We ran HISS on a (10-11)-oriented ordered Ga0.4Al0.6 surface (R-3m, #166) (7.5 Å film) and found that its work function is 4.3 eV.